Within PBEsol on HSE06 geometries, Ge_N in wurtzite gallium nitride (charge 0, spin 1/2, about C1 symmetry, nucleus: Ga with 3 N at 1.93 to 1.96 Å and 1 Ge at 2.26 Å, 2.26 Å from the atom with the most spin) (remark: the isotropic part lacks core polarization) is found to have a ⁶⁹Ga isotropic hyperfine coupling of 27.8 MHz and a dipolar hyperfine coupling T(⁶⁹Ga) (A∥ = A_iso + 2T) of 14.2 MHz.